First-principles data

r2SCAN run on LiNi₃ in #194 finished: volume = 11 Å³ per atom
PBEsol+DMFT at 600 K with a fixed double counting, paramagnetic run on KCo₂Se₂ in #139, double counting: fixed, kelvin: 600 finished: paramagnet's gap by DMFT = 0.0 eV, mass enhancement by DMFT = 4.9, electronic heat capacity coefficient γ by DMFT, per formula unit = 92.7 mJ/(mol K²), paramagnet's largest lasting local moment along one axis by DMFT = 1.7 μB, largest instantaneous local moment along one axis by DMFT = 1.95 μB
PBE run on ordered Sr₀.₅Ca₀.₅Pt in #63 finished: volume = 25 Å³ per atom
diffusion Monte Carlo on cohesion (with LDA's fixed nodes) run on triberyllium diphosphide in #115 finished: cohesive energy by diffusion Monte Carlo = 3.64 eV per atom
r2SCAN+U run on Fe₂V₂MoO₁₁ in #143 finished: magnetic moment = 0.0 μB per atom
r2SCAN+rVV10 run on ThSnI6 in P-31c finished: formation energy = -1.1 eV per atom
r2SCAN run on NiOsO4 in Cmcm finished: magnetic moment = 0.0 μB per atom
r2SCAN+rVV10 run on BiSb₂Br₂ in #12 finished: density = 5.92 g/cm³, energy above competing phases = 39 meV/atom, cohesive energy = 2.62 eV/atom
r2SCAN run on gallium(III) arsenate in #109 finished: density = 6.05 g/cm³, energy above competing phases = 54 meV/atom, cohesive energy = 4.44 eV/atom; vs experimental value: GaAsO4 (hexagonal, P3121): density 4.2 g/cm³ (calculated from X-ray cell)
HSE06 run on CsTlF₃ in #225 finished: formation energy = -2.3 eV per atom
PBE run on CsNiCrF₆ in #74 finished: magnetic moment = 0.1 μB per atom
r2SCAN+rVV10 run on Pt₄Se₃Cl₂ in #164 finished: volume = 20 Å³ per atom